Simulation summary

Task: estimate the LDA+SOC result for rhombohedral BaPdAgCd in R3m, No. 160.
Answer: electronic DOS in a window of about ±0.2 eV centered on the Fermi energy 0.458 states/eV per atom and average Fermi velocity 5.864 10⁵ m/s